formula  space group  system  theory  site-averaged isomer shift δ_IS (rel. to Ir metal) [mm/s]
Ir4 Nb5 Ru1  P4/mmm  recoil-free γ-ray resonance absorption by iridium-193  DFT-r2SCAN  1.08
Ir3 Si1 Y3  C2/m  recoil-free γ-ray resonance absorption by iridium-193  DFT-r2SCAN  1.53
Ce2 Ir3 Si5  Ibam  recoil-free γ-ray resonance absorption by iridium-193  DFT-r2SCAN  0.54
La2TiIr4Ga3  P-4m2  193Ir Mössbauer spectrum  DFT-r2SCAN  0.87
B2 Ir5 Mg2 W1  P4/mbm  recoil-free γ-ray resonance absorption by iridium-193  DFT-r2SCAN  0.05
Ir6 Ti1 V1  P4/mmm  recoil-free γ-ray resonance absorption by iridium-193  DFT-r2SCAN  0.72
Co1 Ir5 Rh6  Immm  recoil-free γ-ray resonance absorption by iridium-193  DFT-r2SCAN  0.55
Ir4 Sc1 Y3  P4/mmm  recoil-free γ-ray resonance absorption by iridium-193  DFT-r2SCAN  1.28